Computed values

At the Boltzmann transport with scattering in proportion to the density of states (r2SCAN's bands fitted to HSE06's, with spin-orbit coupling) level, AuZnCsSe2 (space group Cmme) (temperature: 900, bands: hse06, doping: 19) shows a Seebeck coefficient at 900 K and an electron concentration of 10¹⁹ cm⁻³ (scattering rate proportional to the DOS) of -358 μV K⁻¹ and a S (p = 10¹⁹ cm⁻³, T = 900 K, 1/τ ∝ DOS) of 429 μV K⁻¹.

According to r2SCAN, K3BP2 (space group C2/c) has a magnetization M of 0.00 μB/atom.

According to HSE06 with independent particles, GaK3O3 (space group C2/m) has a Vd (HSE06 bands) of 37.0, an electronic contribution to the relative permittivity from HSE06 bands at the independent-particle level of 2.65 and an α at 193 nm based on the HSE06 electronic structure of 14.29 per μm.

At the r2SCAN+rVV10 level, BiSrS2F (space group P4/nmm) shows a ΔEf of -2.03 eV atom⁻¹.

At the r2SCAN+rVV10 level, GdH2Cl (space group R-3m) shows a G of 26 GPa and an elastic modulus of 64 GPa.

According to r2SCAN, a (001) slab of Ta2Ti3C4 (space group C2/m) has a WF of 3.76 eV.

At the r2SCAN level, InNd4Te3 (space group I4/mmm) shows an average interband ε2 from 800 to 2500 nm of 18.1, a spectrally averaged (700–1350 nm) volume-normalised absorption of a small nanosphere in water of 9.2 μm² per μm³ and a spectrally averaged (400–700 nm) volume-normalised absorption of a small nanosphere in water of 21.4 μm² per μm³.

According to r2SCAN+DMFT at 600 K with a fixed double counting, paramagnetic, from the conductivity under 0.5 eV, SnFeRh2 (space group I4/mmm) has a plasma energy from the DMFT conductivity integrated up to 0.5 eV of 4.11 eV.